An aluminum interstitial in alpha-Si<sub>3</sub>N<sub>4</sub> (with the pure elements as reservoirs) was studied in HSE06 hybrid DFT (remark: a lower state may be missing; an unsure finite-size correction; not checked against measurements), where its formation energy with Fermi level at valence band top (charge -5) equals 29.57 eV. Within HSE06 hybrid DFT, a hafnium atom occupying a molybdenum lattice site in 3R-MoS<sub>2</sub> (R3m) (with the pure elements as reservoirs) (remark: a hybrid suits this metal reservoir poorly; not checked against measurements) is found to have a formation energy with Fermi level at valence band top (charge -2) of 0.11 eV. Within r2SCAN with HSE06 band edges, P on O's site in Dy2O3 (Ia-3) (with chemical potentials relative to the elements of 0 eV for P and 0 eV for O) (remark: the guest's 4f shell is frozen; not checked against measurements) is found to have a formation energy with Fermi level at valence band top (charge +3) of -0.93 eV and a formation energy with Fermi level at valence band top (charge +2) of 1.84 eV. Within r2SCAN with HSE06 band edges, Sb on C's site in Si2CN4 (Aea2) (with chemical potentials relative to the elements of 0 eV for Sb and 0 eV for C) (remark: the host itself is unstable; the chemical potentials are unsure; not converged with the cell's size; an unsure finite-size correction; not checked against measurements) is found to have a formation energy with Fermi level at valence band top (charge -3) of 15.88 eV. Within r2SCAN+rVV10 with HSE06 band edges, a nickel interstitial in ordered Mg<sub>0.5</sub>Zn<sub>0.5</sub>Se (P-4m2) (an ordered alloy, in the growth that favours it most, with chemical potentials relative to the elements of 0 eV for Ni) (remark: a lower state may be missing; an unsure finite-size correction; not checked against measurements) is found to have a formation energy with Fermi level at valence band top (charge +3) of 0.15 eV. Within HSE06 hybrid DFT, a palladium atom occupying an aluminum lattice site in ordered Ga<sub>0.125</sub>Al<sub>0.875</sub>N (Cm) (an ordered alloy, on the 2a site with 4 N neighbours at a mean 1.90 Å, with the pure elements as reservoirs) (remark: a hybrid suits this metal reservoir poorly; not checked against measurements) is found to have a formation energy with Fermi level at valence band top (charge -2) of 13.11 eV and a formation energy with Fermi level at valence band top (charge -3) of 17.45 eV. Within r2SCAN with HSE06 band edges, a boron atom occupying a nitrogen lattice site in ordered Sc<sub>0.125</sub>Al<sub>0.875</sub>N (Cm) (an ordered alloy, on the 2a site with 4 Al neighbours at a mean 1.94 Å, in the growth that favours it most, with chemical potentials relative to the elements of -0.7 eV for B and -3.05 eV for N) (remark: the host itself is unstable; the chemical potentials are unsure; an unsure finite-size correction; not checked against measurements) is found to have a formation energy with Fermi level at valence band top (charge +5) of -3.74 eV. Interstitial Cr in InAl3P4 (P-43m) (an ordered alloy, in the growth that favours it most, with chemical potentials relative to the elements of -0.4 eV for Cr) was studied in r2SCAN with HSE06 band edges (remark: a lower state may be missing; not checked against measurements), where its formation energy with Fermi level at valence band top (charge +2) equals 0.23 eV, its formation energy with Fermi level at valence band top (charge +1) equals 0.57 eV, its formation energy with Fermi level at valence band top (charge 0) equals 2.92 eV and its formation energy with Fermi level in mid gap equals 1.78 eV. A scandium atom occupying a tantalum lattice site in LiNbO3-type LiTaO<sub>3</sub> (in the growth that favours it most, with chemical potentials relative to the elements of -8.01 eV for Sc and -8.51 eV for Ta) was studied in r2SCAN with HSE06 band edges + a polaron self-interaction correction (remark: not checked against measurements), where its formation energy with Fermi level at valence band top (charge -1) equals 4.76 eV. A sodium atom occupying a hafnium lattice site in CdI2-type HfS<sub>2</sub> (in the growth that favours it most, with chemical potentials relative to the elements of -2.39 eV for Na and -5.1 eV for Hf) was studied in r2SCAN+rVV10 with HSE06 band edges + a polaron self-interaction correction (remark: not checked against measurements), where its formation energy with Fermi level at valence band top (charge -2) equals 4.55 eV. Within r2SCAN+rVV10 with HSE06 band edges, interstitial C in Al4Sb3As (P-43m) (an ordered alloy, in the growth that favours it most, with chemical potentials relative to the elements of 0 eV for C) (remark: a lower state may be missing; not checked against measurements) is found to have a formation energy with Fermi level at valence band top (charge +2) of 3.56 eV, a formation energy with Fermi level at valence band top (charge +1) of 3.50 eV, a formation energy with Fermi level at valence band top (charge 0) of 3.89 eV, a formation energy with Fermi level at valence band top (charge -1) of 4.86 eV, a formation energy with Fermi level at valence band top (charge -2) of 5.99 eV and a formation energy with Fermi level in mid gap of 3.89 eV. Within HSE06 hybrid DFT, a silicon interstitial in cubic Sc<sub>2</sub>O<sub>3</sub> (with the pure elements as reservoirs) (remark: a lower state may be missing; not checked against measurements) is found to have a formation energy with Fermi level at valence band top (charge +1) of 1.46 eV.